DFT results

| crystal | system | functional | remark | O 1s XPS binding energy shift (initial-state approximation) referenced to the mean of all O sites in the defect-free film [eV] | ΔE_B(O 1s, initial state) with respect to the same site in the defect-free cell [eV] |
|---|---|---|---|---|---|
| a-InGaZnO4 | O atom (bonded to 1 In, 1 Ga and 2 Zn; 3.35 Å from the defect) at an O vacancy (charge +2; the missing O was bonded to 1 In and 2 Ga; nearest metals In at 2.1 Å, Ga at 2.6 Å, Ga at 2.7 Å, Ga at 2.8 Å and Zn at 3.0 Å) | r²SCAN | not checked against measurements; a learned potential made the glass; includes a lasting rearrangement of the glass; without the cell's charged background, about 0.2 eV higher per unit of positive charge; with the core hole its sign may differ | 0.53 | 0.05 |
| amorphous In-Ga oxide (In:Ga = 1:1) | O atom (bonded to 1 In and 2 Ga; 2.71 Å from the defect) at an O vacancy (charge +2; the missing O was bonded to 2 In and 1 Ga; nearest metals In at 2.1 Å, Ga at 2.5 Å, In at 2.6 Å, In at 3.2 Å and In at 3.3 Å) | r²SCAN | not checked against measurements; a learned potential made the glass; includes a lasting rearrangement of the glass; without the cell's charged background, about 0.2 eV higher per unit of positive charge; with the core hole its sign may differ | 0.07 | 0.03 |
| amorphous multicomponent oxide with In, Ga and Zn cations in a mole ratio of 1:3:2 | O atom (bonded to 2 Ga and 1 Zn; 3.54 Å from the defect) at interstitial H (charge +1; as a hydroxyl; nearest metals Ga at 2.5 Å, Zn at 2.6 Å, Zn at 2.6 Å, Zn at 2.7 Å and Zn at 2.7 Å) | r²SCAN | not checked against measurements; a learned potential made the glass; without the cell's charged background, about 0.2 eV higher per unit of positive charge; with the core hole its sign may differ | -0.12 | 0.13 |